DFT results

compound	case	method	remark	result
hydrolytic Si–N scission mediated by aqueous H₃PO₄ in a Si(NHSiH₃)(OH)₂-NHSiH₃ cluster representing silicon nitride	3 further explicit waters, etchant at 1 mol/L, associative path	ωB97M-V/SMD//B3LYP-D4	this method missed its lab check	ΔG_TS4 relative to the sum of the isolated reactants (Si-N scission, T = 25 °C) 20.4 kJ/mol; product-complex free energy at 25 °C, referenced to the free reactants -28.2 kJ/mol
Si–O bond cleavage in SiF₃-OSi(OSiH₃)₃ (a cluster model of SiO₂) by HF together with H₃O⁺ in aqueous solution	3 further explicit waters, etchant at 1 mol/L, its parts already together, associative path	PBE0-D3(BJ)/SMD//B3LYP-D4	this method missed its lab check	ΔG_TS4 relative to the sum of the isolated reactants (Si-O scission, T = 25 °C) 59.6 kJ/mol; product-complex free energy at 25 °C, referenced to the free reactants 39.9 kJ/mol
Si–Ge bond cleavage by aqueous HF₂⁻ in Si(OSiH₃)(GeH₃)₂-GeH₃ (a cluster model of SiGe beneath its native oxide)	3 further explicit waters, etchant at 1 mol/L, associative path	r²SCAN-D4/SMD//B3LYP-D4	this method missed its lab check	ΔG(isolated reactants → TS4 with 2 H transfers) at 25 °C 45.5 kJ/mol; product-complex free energy at 25 °C, referenced to the free reactants -65.5 kJ/mol
aqueous-phase silicon–oxygen bond scission by HF in silicon oxynitride modeled as the SiF₃-OSi(NH₂)₃ cluster	3 further explicit waters, etchant at 1 mol/L, associative path	ωB97M-V/SMD//B3LYP-D4	this method missed its lab check	G_rel of the 4th TS (H transfer, 25 °C, zero at separated reactants) -12.4 kJ/mol; free energy of the adduct INT4 relative to the isolated reactants at 25 °C -20.8 kJ/mol; G_rel of the 5th TS (Si-O bond scission, T = 25 °C, referenced to separated reactants) -19.4 kJ/mol; product-complex free energy at 25 °C, referenced to the free reactants -39.5 kJ/mol
the aqueous cleavage of the Si-Si bond of SiH2(OH)-SiF3 (a cluster model of silicon) by F⁻	3 further explicit waters, etchant at 1 mol/L, associative path	ωB97M-V/SMD//B3LYP-D4	this method missed its lab check	Gibbs energy of the fourth transition state relative to the separated reactants (Si-O forms and H transfer, 25 °C) 3.4 kJ/mol; product-complex free energy at 25 °C, referenced to the free reactants -76.3 kJ/mol
the aqueous cleavage of the Si-O bond of Si(OSiH3)F2-OSiH3 (a cluster model of SiO2) by water (helped by ethylenediamine)	3 further explicit waters, etchant at 1 mol/L, associative path	r²SCAN-D4/SMD//B3LYP-D4	this method missed its lab check	ΔG_TS4 relative to the sum of the isolated reactants (Si-O scission, T = 25 °C) 8.2 kJ/mol; product-complex free energy at 25 °C, referenced to the free reactants -23.7 kJ/mol
the aqueous cleavage of the Si-N bond of Si(NH2)3-N(CH3)SiH3 (a cluster model of SiCN) by HF	3 further explicit waters, etchant at 1 mol/L, associative path	r²SCAN-D4/SMD//B3LYP-D4	this method missed its lab check	ΔG_TS4 relative to the sum of the isolated reactants (Si-N scission, T = 25 °C) -12.5 kJ/mol; product-complex free energy at 25 °C, referenced to the free reactants -91.1 kJ/mol
aqueous cleavage of the Si-Si bond of SiH(NH2)2-SiH3 (a cluster model of silicon-rich nitride) by HF2⁻	3 further explicit waters, etchant at 1 mol/L, associative path	DLPNO-CCSD(T)/CBS//B3LYP-D4 plus ωB97M-V/SMD solvation	this method missed its lab check	G_rel of the 4th TS (H transfer, 25 °C, zero at separated reactants) 0.7 kJ/mol; product-complex free energy at 25 °C, referenced to the free reactants -130.4 kJ/mol
aqueous cleavage of the Si-O bond of Si(OH)3-OGe(OH)3 (a cluster model of SiGe's oxide) by water (helped by H3PO4)	3 further explicit waters, etchant at 1 mol/L, associative path	ωB97M-V/C-PCM//B3LYP-D4	this method missed its lab check	ΔG_TS4 relative to the sum of the isolated reactants (Si-O scission, T = 25 °C) 85.0 kJ/mol; product-complex free energy at 25 °C, referenced to the free reactants 27.2 kJ/mol
hydrolytic Si–N scission mediated by aqueous H₂SO₄ in a SiF₃-NHSiH₃ cluster representing silicon nitride	3 further explicit waters, etchant at 1 mol/L, its parts already together, associative path	PBE0-D3(BJ)/SMD//B3LYP-D4	this method missed its lab check; in ωB97M-V/SMD it lies below a neighboring minimum, so is no barrier from that side	ΔG(isolated reactants → TS4 with 2 H transfers) at 25 °C -11.1 kJ/mol
hydrolysis of the Si–N bond in the silicon nitride cluster model Si(NH₂)₂F-N(SiH₃)₂ by water in aqueous solution	3 further explicit waters, in pure water, associative path	r²SCAN-D4/SMD//B3LYP-D4	this method missed its lab check	Gibbs energy of the fourth transition state relative to the separated reactants (Si-O forms and H transfer, 25 °C) 22.6 kJ/mol; free energy of the adduct INT4 relative to the isolated reactants at 25 °C -50.8 kJ/mol; ΔG(INT5, adduct) at 25 °C relative to separated reactants 8.2 kJ/mol; Gibbs energy of the sixth transition state relative to the separated reactants (H transfer, 25 °C) 12.4 kJ/mol; Gibbs energy at 25 °C of the sixth reaction intermediate (adduct) minus that of the separated reactants 13.1 kJ/mol; product-complex free energy at 25 °C, referenced to the free reactants -54.7 kJ/mol
Si–O bond cleavage in Si(NH₂)(OH)₂-OSiH₃ (silicon oxynitride cluster model) via acid hydrolysis with H₃O⁺ in water	3 further explicit waters, etchant at 1 mol/L, associative path	r²SCAN-D4/SMD//B3LYP-D4	this method missed its lab check	ΔG_TS4 relative to the sum of the isolated reactants (Si-O scission, T = 25 °C) 20.6 kJ/mol; product-complex free energy at 25 °C, referenced to the free reactants 3.8 kJ/mol
hydrolysis of SiF₃–OSiH₃ (a cluster mimicking SiO₂) at the Si–O bond promoted by HF(aq)	3 further explicit waters, etchant at 1 mol/L, associative path	DLPNO-CCSD(T)/CBS//B3LYP-D4 plus ωB97M-V/SMD solvation	this method missed its lab check	ΔG_TS4 relative to the sum of the isolated reactants (Si-O scission, T = 25 °C) 56.1 kJ/mol; product-complex free energy at 25 °C, referenced to the free reactants 37.1 kJ/mol
Si–N bond cleavage in Si(NH₂)₃-N(CH₃)SiH₃ (a cluster model of SiCN) by HF together with H₃O⁺ in aqueous solution	3 further explicit waters, etchant at 1 mol/L, its parts already together, associative path	ωB97M-V/C-PCM//B3LYP-D4	this method missed its lab check; in ωB97M-V/SMD it lies below a neighboring minimum, so is no barrier from that side	G_rel of the 4th TS (H transfer, 25 °C, zero at separated reactants) -122.2 kJ/mol
aqueous-phase acidic hydrolysis of the silicon–nitrogen bond by H₃O⁺ in silicon nitride modeled as the SiF₃-N(SiH₃)₂ cluster	3 further explicit waters, etchant at 1 mol/L, associative path	LC-ωPBE-D3(BJ)/SMD//B3LYP-D4	this method missed its lab check	ΔG_TS4 relative to the sum of the isolated reactants (Si-N scission, T = 25 °C) 42.7 kJ/mol; product-complex free energy at 25 °C, referenced to the free reactants 7.9 kJ/mol
aqueous cleavage of the Si-O bond of SiF3-OAs(OH)2 (a cluster model of arsenic-doped oxide) by water (helped by H3PO4)	3 further explicit waters, etchant at 1 mol/L, associative path	r²SCAN-D4/SMD//B3LYP-D4	this method missed its lab check; in ωB97M-V/SMD it lies below a neighboring minimum, so is no barrier from that side	ΔG_TS4 relative to the sum of the isolated reactants (Si-O scission, T = 25 °C) 23.2 kJ/mol